First-principles data

formula, symmetry, case, method, remark, result
an extra F atom in amorphous Ti42C17N41, -, "in one cell, at the most stable site, with nearby atoms Ti 2.01, Ti 2.07, Ti 2.26 Å away, without zero-point energy", RPBE on rescaled r2SCAN geometries, "not checked against measurements; the glass itself settled at a site, which makes this unsure; a most stable site has a host atom moved to another place, and a lower one may have been missed; a learned potential made the glass", "solution energy per atom at the energetically most favourable site, relative to F2(g) -3.79 eV"
amorphous In-Ga-O with In:Ga = 2:1, -, "O atom (bonded to 1 In and 2 Ga; 3.44 Å from the defect) at interstitial H (charge +1; as a hydroxyl; nearest metals In at 2.6 Å, In at 2.8 Å, In at 2.8 Å, Ga at 3.3 Å and In at 3.6 Å)", HSE06 on r2SCAN geometries, such values missed their lab check; a learned potential made the glass, ¹⁷O NMR quadrupolar coupling parameter C_Q 5.87 MHz
reaction TiCpCl3* → Ti(cyclo[CCHCHCHCH])Cl3* + H* on Al-terminated Al3Ti(110) precovered with 5.0 C2H5 per nm², -, 1.4 nm² cell, harmonic transition-state theory on RPBE//rev-vdW-DF2, "the layer rearranges into a higher form than its reference, and a lower one may exist; may be too fast, as any rise to the separated fragments isn't counted; the reactant is unbound in this method, so this means little", log10 k_f(200 °C) in s⁻¹ -28.8; log10 k_f(300 °C) in s⁻¹ -21.7; log10 k_f(400 °C) in s⁻¹ -16.6
cubic ZnS (F-43m) with In on 6.25% of the Zn sites (1.6×10²¹ cm⁻³), -, "periodic array of neutral dopants, at the undoped r2SCAN lattice, no spin-orbit coupling", TASK on r2SCAN geometries, not checked against measurements, "doped-to-undoped conduction band velocity ratio at the filling level for one electron per dopant, corrected for supercell band folding 0.97; spectral weight of the unfolded conduction band at the level corresponding to one electron per dopant 74 %; site-projected CB weight on In (at the filling level for 1 electron/dopant) 1.4 %; fraction of the conduction band on the replaced host atom prior to doping, at the filling level for one electron per dopant 3.0 %"
InGaZnO4 (IGZO), "P2/m, monoclinic", "Li-Li pair (Li_Zn–Li_Zn), with its cations ordered, net spin 1 μB at charge -1 and 0 μB at charge -2", r2SCAN, the pair isn't bound at some charges, "mass-weighted lattice relaxation ΔQ between the -1 and -2 charge states 4.43 amu^½ Å; largest atom displacement on changing charge state, -1/-2 0.32 Å"
amorphous indium gallium zinc oxide with an atomic ratio of In:Ga:Zn = 1:3:6, -, "Ga atom (bonded to 4 O; 3.97 Å from the defect) at an O vacancy (charge 0; the missing O was bonded to 1 Ga and 3 Zn; nearest metals Ga at 1.6 Å, Zn at 1.6 Å, Zn at 2.1 Å, Zn at 2.4 Å and Ga at 3.4 Å)", r2SCAN, such values missed their lab check; a learned potential made the glass, C_Q(⁷¹Ga) 25.5 MHz; quadrupole asymmetry parameter η 0.35
Cl on O's site in amorphous In-Ga-Zn oxide (In:Ga:Zn = 5:1:6), -, "at an O site originally bonded to Zn at 1.91 Å, Zn at 1.93 Å, Zn at 1.94 Å, Zn at 1.98 Å", HSE06, a learned potential made the glass; not checked against measurements; one site in one model, "Fermi level, counted upwards from the conduction band minimum, at which the ion takes two electrons and parts into a neutral O vacancy and a distant ion (charge +1) 0.51 eV"
Ge4Se3S, "P-1, triclinic", "interstitial Ag atom (Ag_i), an ordered alloy, with the pure elements as reservoirs", rev-vdW-DF2 with HSE06 band edges, a lower state may be missing; not checked against measurements, defect formation energy at mid-gap 1.24 eV; ground-state defect charge for E_F − E_V = E_g/2 1 e
free-standing wurtzite (P6_3mc) GaN(0001) slab with 6 cation layers, -, "2×2 cell, with 1 × (OH⁻ added on the positive face and H⁺ added on the negative face) per 35 Å² cell", r2SCAN on r2SCAN+rVV10 geometries, "not checked against measurements; unsure, as the film's gap is nearly or fully closed in r2SCAN+rVV10; without spin, though a triplet is lower in r2SCAN+rVV10; includes the effect of the field from its faces' net charge; it may have no barrier to the lower form; only metastable", "slab energy in excess of the bulk crystal and free H2O at 0 K, divided by the total area of both surfaces 2.160 J/m^2; excess energy over bulk wurtzite (space group P63mc) and isolated H2O at 0 K 394.7 meV per cation; total-energy change per pair of compensating surface charges, relative to the bare film, with H2O consumed (negative if favored) -4.984 eV"
hydroxylated (111) surface of bixbyite-type In2O3 with a bridging OH coverage of 3.4 nm⁻², -, "surface O atom (bonded to 2 In, and to C of the adsorbate; 0.7 Å below the adsorbate-free surface's top heavy atom) beside intact adsorbed HCOOH, coverage 0.56 per nm²", r2SCAN on r2SCAN+rVV10 geometries, "at best metastable, as a reacted form is lower", initial-state Bader charge of O (no core hole) -1.23 e; atoms-in-molecules (AIM) charge on O with the core vacancy present and its charge counted -0.75 e
the reaction (CH3)2NNH2* → CH3N(CH2)NH2* + H* on Mo(110) precovered with 5.3 I per nm², -, 1.12 nm² cell, rev-vdW-DF2, "this method missed its lab check on clean surfaces' barriers; the barrier may be too high, as the path starts above the reactants' lowest state", "forward barrier E_a,fwd, referenced to the adsorbed reactant 0.86 eV; change in apparent activation energy relative to the clean surface, both measured from the gas phase 1.19 eV"
amorphous Ga-Zn-O with Ga:Zn = 2:1, -, "O atom (bonded to 3 Ga and 1 Zn; to 2 Ga and 2 Zn without the defect; 2.16 Å from the defect) at an O vacancy (charge +2; the missing O was bonded to 2 Ga and 1 Zn; nearest metals Ga at 2.1 Å, Zn at 2.1 Å, Ga at 2.5 Å, Zn at 2.8 Å and Ga at 3.1 Å)", LAK on r2SCAN geometries, such values missed their lab check; a learned potential made the glass; includes a lasting rearrangement of the glass, ¹⁷O NMR quadrupolar coupling parameter C_Q 2.43 MHz
Cu (copper), "Fm-3m, cubic", "Ni_Cu–F_Cu defect pair, 108-site supercell, 3.00 Å apart, on lattice sites 2.53 Å apart, sharing no host neighbours", r2SCAN, this method missed its lab check on indium's pairs in Cu and Ag, pair binding energy (positive when binding is favorable) -0.113 eV
InSb (F-43m) with As replacing 3.12% of the Sb atoms (4.5×10²⁰ cm⁻³), -, "periodic array of neutral dopants, at the undoped r2SCAN+rVV10 lattice, no spin-orbit coupling", TASK on r2SCAN geometries, not checked against measurements, "rms electron–impurity matrix element times supercell volume at momentum transfer 0.83 Å⁻¹, 0.74 eV from the band edge 120 eV Å³"
polar orthorhombic hafnium oxide, "Pca21, orthorhombic", "N-Al pair (N_O–Al_Hf), charge -1, spin 1/2, on the O site with 3 Hf at a mean 2.10 Å, about C1 symmetry, nucleus: N with 1 Al at 1.97 Å and 2 Hf at 2.22 to 2.23 Å, part of the defect and with the most spin", HSE06, the electron may be partly the host's own, ¹⁴N isotropic hyperfine coupling constant 22.6 MHz; ¹⁴N dipolar HFCC A_dip (A∥ = A_iso + 2A_dip) 37.9 MHz; ¹⁴N nuclear quadrupole coupling constant 5.73 MHz; η 0.19; Voronoi spin population of the atom 0.867 electrons; atomic s spin population ρ_s (PAW sphere) 0.019 electrons
Cu2Al3, P-3m1, "Cl at a vacancy of Cu near Cu on Al's site, replacing one 1a Al atom", PBEsol, not checked against measurements, "formation energy relative to that of off-center Cl on Al's site, at the 1a Al site -0.27 eV"
monoclinic ZrO2, P21/c, "Al on Zr's site next to a vacancy of O, charge +2, spin 1/2, on the O site with 3 Zr at a mean 2.09 Å, about C1 symmetry, nucleus: O with 1 Al at 1.86 Å and 1 Zr at 2.15 Å, with the most spin", r2SCAN on HSE06 geometries, in a test radical the isotropic part was over 25% off the all-electron value, ¹⁷O isotropic hyperfine coupling constant -96.4 MHz; uniaxial hyperfine constant b of the oxygen-17 nucleus (A∥ = a + 2b) -117 MHz
protolytic elimination of CH4 from Ta(CH3)3Cl2 + CH3CH2OH to form Ta(CH3CH2O)(CH3)2Cl2 in the gas phase, -, -, transition-state theory with Eckart tunneling on r2SCAN-D4//ωB97X-D3(BJ), the same calculation in ωB97M-V missed its lab check on rates, log10 of the high-pressure-limit rate constant (cm³ molecule⁻¹ s⁻¹) at 100 °C -18.6; log10 of the high-pressure-limit rate constant (cm³ molecule⁻¹ s⁻¹) at 200 °C -18.0; log10 of the high-pressure-limit rate constant (cm³ molecule⁻¹ s⁻¹) at 300 °C -17.5; log10 of the high-pressure-limit rate constant (cm³ molecule⁻¹ s⁻¹) at 400 °C -17.2
Si vacancy with added 3 H near the interface of SiO2 on the polar faces of 4H-SiC, -, "0.7 Å into the 4H-SiC from interface 1, the Si face, (0001), of 4H-SiC against SiO2", HSE06, one site in one model; this method missed its lab check, (0/-1) charge transition level above the VBM of 4H-SiC 1.62 eV
HF attack on a Ge(SiH3)(OH)F-SiH3 cluster representing SiGe with Ge–Si bond rupture in aqueous medium, -, "3 further explicit waters, etchant at 1 mol/L, associative path", ωB97M-V/SMD//B3LYP-D4, this method missed its lab check, "E_elec(RC) rel. to isolated reactants -31.2 kJ mol⁻¹; ΔE_el(separated reactants → TS1, Ge–F formation + H transfer) -26.5 kJ mol⁻¹; electronic energy of adduct IM1 with respect to the separated reactants -29.3 kJ mol⁻¹; electronic energy ΔE of the second TS (rupture of the Ge–Si bond) measured from the separated reactants 104.5 kJ mol⁻¹; INT2 electronic energy relative to infinitely separated reactants (bond broken, new substituent on the central atom) 104.4 kJ mol⁻¹; TS3 electronic energy relative to the sum of the isolated reactant energies (2-fold H transfer) 111.1 kJ mol⁻¹"
(101) surface of α-cristobalite SiO2 with 4.9 Q³ silanols per nm², -, "reaction La-O-H* + GaMe3 → La-O-GaMe2* + CH4 (next cycle's ligand exchange; following O-H* + LaCp3 → O-La(C5H5)2* + CpH and then O-La(C5H5)2* + H2O → O-La(C5H5)(OH)* + CpH and then O-La(C5H5)(OH)* + H2O → O-La(OH)2* + CpH; the grafted La is bonded to two O and two OH of the surface), 1.63 nm² cell", r2SCAN+rVV10, the starting surface has a lower form, "zero-point energy correction to the activation barrier from the adsorbed state -0.10 eV; ZPE correction to the TS energy (relative to separated reactants) -0.03 eV; ZPE(adsorbed pre-reaction complex) − ZPE(separated reactants) 0.07 eV; zero-point contribution to the reaction energy, with reactants and products each at infinite separation 0.05 eV"
clean Pt(111) surface, -, "O atom (bonded to H and C) of intact adsorbed HCOOH, coverage 0.94 per nm²", r2SCAN+rVV10, -, bond length d(O-H) 1.01 Å; bond length d(O-C) 1.30 Å; vertical distance above the highest heavy atom of the adsorbate-free surface 3.0 Å
bare anatase TiO2(101), -, "C atom (bonded to O and Mo; one of 6 alike) of intact adsorbed Mo(CO)6, coverage 0.86 per nm²", r2SCAN ΔSCF on r2SCAN+rVV10 geometries, not checked against measurements, core-level C 1s binding-energy shift relative to C bonded to O and Mo in gaseous hexacarbonylmolybdenum -0.18 eV; initial-state part of the C 1s shift (relative to C bonded to O and Mo in gaseous hexacarbonylmolybdenum) 0.73 eV; final-state (screening) part of the C 1s shift (relative to C bonded to O and Mo in gaseous hexacarbonylmolybdenum) -0.91 eV
amorphous In-Ga-Zn oxide (In:Ga:Zn = 3:2:1), -, "24 Ga atoms, defect-free, quenched sample 5", LAK on r2SCAN geometries, such values missed their lab check; a learned potential made the glass, "avg. ⁷¹Ga QCC magnitude (C_Q, all sites) 14.5 MHz; mean absolute value of C_Q (eQV_zz/h) for ⁷¹Ga in the 17 GaO4 units 13.0 MHz; mean absolute value of C_Q (eQV_zz/h) for ⁷¹Ga in the 5 GaO5 units 19.1 MHz"
amorphous In-Ga-Zn oxide (In:Ga:Zn = 3:1:1), -, "Ga atom (neighbours O at 1.80, 1.80, 1.84 and 1.88 Å; nearest metal Ga at 2.92 Å; 2.58 Å from the defect) at interstitial H (charge +1; as a hydroxyl; nearest metals In at 2.5 Å, Ga at 2.6 Å, Zn at 2.6 Å, In at 2.6 Å and In at 2.7 Å)", r2SCAN ΔSCF, "not checked against measurements; a learned potential made the glass; without the cell's charged background, about 0.2 eV higher per unit of positive charge", Ga 2p core-level binding energy shift relative to the Ga average in the defect-free film 0.00 eV
isolated slab with 6 metal-atom layers built from bulk ferroelectric Pca21 Hf0.5Zr0.5O2 in the (100) orientation, -, "polar axis c, Hf and Zr in alternate planes, 1×2 cell, bare, doped with 2 Sm for Hf and 1 O vacancy per 51 Å² cell, dopants in the middle layers", PBEsol on r2SCAN+rVV10 geometries, not checked against measurements; the doped film is only metastable; includes a rearrangement of a face, solution energy of Sm taking up bixbyite Sm2O3 and giving off monoclinic HfO2 0.618 eV per Sm
clean silicon (111) surface with its 2×2 adatom–rest-atom reconstruction, -, "C atom (in C2H6Ga; bonded to 3 H and Ga; one of 2 alike) of reacted GaMe3 (split into C2H6Ga (on Si) and CH3 (on Si)), coverage 0.65 per nm²", HSE06 ΔSCF on r2SCAN+rVV10 geometries, not checked against measurements; the real surface's full reconstruction is left out; other products may be lower, C 1s BE shift relative to C coordinated to 3 H and one Ga in trimethylgallium (TMG) vapor -0.91 eV
adsorbate-free Ge(100) with buckled Ge-Ge dimers in a p(2×2) arrangement, -, "I atom (bonded to Ge of the surface) of reacted HI (split into I (on Ge) and H (on Ge)), coverage 0.78 per nm²", PBEsol ΔSCF on r2SCAN+rVV10 geometries, not checked against measurements; other products may be lower, I 3d5/2 core-electron binding energy shift (ΔCEBE) relative to I bound to H in an isolated HI molecule -3.59 eV
alpha-alumina, "R-3c, rhombohedral", "Si-N pair (Si_Al–N_O), charge +1, spin 1/2, about C1 symmetry, nucleus: O with 1 Si at 1.77 Å and 3 Al at 1.91 to 2.09 Å, 2.7 Å from the atom with the most spin", PBEsol on HSE06 geometries, -, ¹⁷O isotropic hyperfine coupling constant -2.26 MHz; uniaxial hyperfine constant b of the oxygen-17 nucleus (A∥ = a + 2b) -3.51 MHz; ¹⁷O NQCC -3.64 MHz; Voronoi spin population of the atom 0.019 electrons
4H-silicon carbide, -, "C-As pair (C_Si–As_Si), 4H polytype, charge +1, on the Si site with 4 C at 1.88 to 1.89 Å, atom: As with 4 C at 1.92 to 1.98 Å, part of the defect", r2SCAN, -, ground-state partial charge on arsenic from Bader analysis 1.28 e
single WSe2 sheet, -, "one impact of a neutral 15 eV Ar atom, incident along the normal, aimed at a point 0.1 Å from the highest W atom, on a line that passes 1.84 Å from Se at the top and 1.87 Å from Se at the top, slab at 0 K, at the moment of the greatest force on the projectile", r2SCAN+rVV10 on r2SCAN geometries, "not checked against measurements; one trajectory, not a mean", potential energy referenced to the undisturbed surface and a distant projectile 11.04 eV
reaction Cr(CO)4(OH2)(g) → Cr(CO)4(g) + H2O(g), -, -, PBE0-D3(BJ)//ωB97X-D3(BJ), not checked against measurements, bond dissociation energy (BDE) at 0 K 1.02 eV